First-principles data

GFN1-xTB (tight binding) predicts that SnC3Si20 (space group P3m1, #156) (remark: doubtful: the cell and its end members may not have kept one structure) has an energy of mixing from SnSi5 and CSi5 in the P3m1 structure of -32.08 meV/atom.